Task: estimate the r2SCAN meta-GGA result for 119Sn Mössbauer spectroscopy of Sn4Pd2Ni (C2/m).
Answer: site-averaged isomer shift δIS (CaSnO3 or SnO2 reference) 2.11 mm/s